Simulation summary

At the HSE06 level, rhombohedral ordered Ta<sub>0.5</sub>Nb<sub>0.5</sub>Mo<sub>6</sub> (R-3) (remark: doubtful: it includes the strain energy of another functional's geometry) shows an energy of mixing from NbMo6 and TaMo6 in the R-3 structure of -0.495 meV/atom.